Task: estimate the harmonic transition-state theory on optB88-vdW//rev-vdW-DF2 result for the reaction Ti(N(CH3)2)CpN* + H* → TiCpN* + HN(CH3)2* on N/Ti-terminated TiN(100) (remark: the same calculation in rev-vdW-DF2 missed its lab check on barriers; the saddle is only one stage's, and another may be higher; a lower minimum than the products' lies just after the saddle; DFT didn't follow the whole path).
Answer: log10 of the backward rate constant in s⁻¹ (300 °C, per site at unit coverages) 8.1

Task: estimate the r²SCAN+rVV10 result for an O atom (bonded to W) of gaseous tetrachlorooxotungsten (WOCl4) (molecule in vacuo).
Answer: bond length O-W 1.67 Å

Q: What does DD-RSH-CAM give for an Al interstitial defect in As2Se3 (C2/m) (remark: a lower state may be missing; a charge may not be stable; this method missed its lab check)?
A: The transition level above valence band (+3/+1) is 0.20 eV and the transition level below conduction band (+3/+1) is 0.74 eV.

Q: What does BEEF-vdW on rescaled rev-vdW-DF2 geometries give for tungsten replacing one host atom in the outermost plane of the copper (111) surface (remark: the same calculation in rev-vdW-DF2 missed its lab check on pure metals)?
A: The substitution energy (W taken from solid W, Cu returned to solid Cu) is 2.93 eV and the segregation energy (from the like site 4.1 Å deep, negative if this site is favored) is 0.69 eV.

Task: estimate the r2SCAN result for interstitial H in β-Si3N4 (P63/m) (charge -1).
Answer: distance from H to N (the 4th to 5th nearest N) 2.12 Å, stretching force constant between H and N (the 4th to 5th nearest N) 4.0 eV/Å², distance from H to Si (the 3rd nearest Si) 2.26 Å, stretching force constant between H and Si (the 3rd nearest Si) -0.4 eV/Å², distance from H to N (the 6th nearest N) 2.30 Å and stretching force constant between H and N (the 6th nearest N) 1.2 eV/Å²

Q: What does ωB97M-V/C-PCM//B3LYP-D4 give for aqueous Ga-O scission with OH⁻ as the etching species (Ga(OH)2(H2O)-OGa(OH)2(H2O) cluster for Ga2O3) (with 3 extra water molecules treated explicitly, 1 mol L⁻¹ etchant, via hydrolysis) (remark: this method missed its lab check; the metal has fewer neighbors than in many solids, so may react far more easily than its film; the metal may hold too few waters; ωB97M-V's barriers on metals are below measured ones; forms with a further bridge, which can be much lower, were left out)?
A: The Gibbs energy barrier at 25 °C (largest rise from the reactants or any minimum reached first) is 25.5 kJ/mol and the log10 of the Eyring rate per bond in s⁻¹ (25 °C, 1 mol/L of etchant) is 8.3.

Task: estimate the r²SCAN-D4//ωB97X-D3(BJ) result for the gas-phase ion-pair formation e⁻ + Hdmae → dmae⁺ (rearranged) + H⁻ + e⁻ (parent molecule: 2-dimethylaminoethanol, dmae: 2-dimethylaminoethoxyl radical) (remark: not checked against measurements).
Answer: thermochemical threshold energy at 0 K 8.56 eV

Task: estimate the DD-RSH-CAM result for Co at the Al position in ordered Sc0.125Al0.875N (Cm) (ordered-alloy cell, site 2a, N coordination number 4, mean interatomic distance to these N atoms 1.91 Å).
Answer: distance from the Co atom to its nearest neighbour, N (charge +4) 1.82 Å, displacement of the Co atom from the lattice site (charge +4) 0.81 Å, distance from the Co atom to its nearest neighbour, N (charge +1) 1.89 Å, displacement of the Co atom from the lattice site (charge +1) 0.51 Å, distance from the Co atom to its nearest neighbour, N (charge 0) 1.92 Å and displacement of the Co atom from the lattice site (charge 0) 0.02 Å

Task: estimate the ωB97M-V//ωB97X-D3(BJ) result for the ligand-exchange pathway from InCl3 + BH3 to InHCl2 + BH2Cl in the gas phase (remark: not checked against measurements).
Answer: reaction enthalpy at 298 K -12.8 kJ/mol, Gibbs energy of reaction at 100 °C and 1 bar -21.4 kJ/mol, Gibbs energy of reaction at 200 °C and 1 bar -24.1 kJ/mol, Gibbs energy of reaction at 300 °C and 1 bar -26.9 kJ/mol and Gibbs energy of reaction at 400 °C and 1 bar -29.7 kJ/mol

Task: estimate the TASK on r²SCAN geometries result for InAs (F-43m) at a substitutional Zn doping level of 6.6×10²⁰ cm⁻³ (In-site dopant fraction x = 3.7%) (ordered neutral dopants, r2SCAN+rVV10 lattice parameters of the pristine host, spin-orbit coupling neglected) (remark: not checked against measurements).
Answer: band velocity relative to the undoped band's (corrected for the array's band folding, at the Fermi surface) 0.99, spectral weight kept by the unfolded band (at the Fermi surface) 98 %, share of the band on Zn (at the Fermi surface) 1.8 % and share of the band on the replaced atom before doping (at the Fermi surface) 1.0 %

Task: estimate the HSE06 result for near-interface V_O, monoclinic HfO2(001) on amorphous SiO2 (within a-SiO2, 3.4 Å beyond interface 1, first shell of 2 Si) (remark: one site in one model; this method missed its lab check; includes rebonding).
Answer: mass-weighted displacement ΔQ between the charge states (+2/0) 22.0 amu^½ Å

Task: estimate the PBE0-D3(BJ)//ωB97X-D3(BJ) result for the gas-phase dissociative ionization e⁻ + As(NH2)3 → As(NH2)2 + NH2⁺ + 2 e⁻ (remark: not checked against measurements).
Answer: thermochemical threshold energy at 0 K 13.99 eV